Q: What does GAM give for a neutral Sc vacancy in Sc2Cu2Bi (space group P4/mbm) (30-atom cell, from the pure elements) (remark: doubtful: it includes the strain energy of another functional's geometry)?
A: The ΔEf is 2.63 eV.